Ge2Ga2S5 (space group P-3m1, no. 164) by rev-vdW-DF2 -> enthalpy of formation -0.5 eV atom⁻¹
IrCo6 (space group Cmcm, no. 63) by PBEsol -> enthalpy of formation 0.3 eV atom⁻¹
AlSb (space group I-4m2, no. 119) by PBE (remark: doubtful: it includes the strain energy of another functional's geometry) -> enthalpy of formation 0.1 eV atom⁻¹ [observed: AlSb (zincblende, F-43m): formation enthalpy = -50.4 kJ/mol (298.15 K)]
MnS2 (space group Pnma, no. 62) by PBE (remark: doubtful: it includes the strain energy of another functional's geometry) -> enthalpy of formation -0.6 eV atom⁻¹ [observed: MnS2 (Pa-3): formation enthalpy = -53.5 kcal/mol (298 K)]